Calculated properties

compound & symmetry & system & method & remark & work function [eV] & measured \\
\hline
(10$\bar{1}$0) RuAl$_{2}$ surface & P$\bar{3}$m1 & 19.8 Å slab & DFT-PBEsol & - & 4.3 & - \\
NbAs2 & C2/m & (100) surface, 8.1 Å film & DFT-PBEsol & - & 4.6 & - \\
(11$\bar{2}$0) IrPtAl$_{3}$ surface & P3m1 & 8.4 Å slab & WC & - & 4.9 & - \\
(0 0 1) tetragonal LaC$_{2}$ surface & I4/mmm & 19.6 Å slab & DFT-PBEsol & - & 4.2 & - \\
TiVO4 & Cmmm & (010) surface, 9.9 Å film & DFT-PBE & - & 5.3 & - \\
(1 0 0) BaSrCuO$_{3}$ surface & Pmmn & 7.4 Å slab & DFT-r2SCAN & doubtful & 2.4 & - \\
(11$\bar{2}$0) ZrTi$_{2}$NbN$_{4}$ surface & R3m & 7.7 Å slab & DFT-PBEsol & - & 3.2 & - \\
(0 0 1) RuNiGe$_{2}$ surface & P2$_{1}$ & 4.7 Å slab & DFT-PBEsol & - & 4.8 & - \\
(11$\bar{2}$0) TiNiSi$_{4}$ surface & R$\bar{3}$m & 3.7 Å slab & RPBE & - & 4.0 & - \\
tistarite (Ti$_{2}$O$_{3}$) & - & (0001)-oriented surface, 4.7 Å slab & DFT-PBE & - & 3.3 & Ti2O3 (R-3c): work function 3.9 eV (single crystal, (10-12) face, UHV cleaved) \\
(1 1 0) SrB$_{6}$ surface & Pm$\bar{3}$m & 11.9 Å slab & DFT-r2SCAN & - & 4.9 & SrB6 (Pm-3m): work function 2.67 eV (thermionic emission) \\
TiSnSe$_{4}$ & P2/m & atomically thin sheet, 1 ML & r2SCAN+rVV10 & - & 5.8 & - \\
(1 0 0) LiAuO surface & I4/mmm & 13.8 Å slab & rev-vdW-DF2 & - & 6.1 & - \\
In & - & (001) film, about 7 Å thick, with Fe for the outermost In & DFT-r2SCAN & - & 4.4 & - \\
CoAl & - & (110)-oriented slab, approx. thickness 10 Å, Ti instead of the outermost Al & DFT-PBE & - & 4.7 & - \\
(0 1 0) SrScSn$_{2}$Si$_{2}$ surface & Amm2 & 6.4 Å slab & DFT-PBEsol & - & 3.6 & - \\